Task: estimate the GLLB-SC result for AgHF2 [P63/mmc, No. 194] ((0001) biaxial strain, ε∥ = +2.4%, ε⊥ = 0) (remark: doubtful: the differences between the cells may be largely numerical noise or rounding).
Answer: hole effective mass (harmonic mean over directions) 4.966 m₀

Q: What does DFT-r2SCAN give for In3Al3P4As2 [P3m1, No. 156] ((0001) in-plane biaxial strain of +2%)?
A: The hole effective mass (harmonic mean over directions) is 0.276 m₀, the strain energy per atom is 9.139 meV atom⁻¹ and the average in-plane stress (tensile positive) is 2.998 GPa.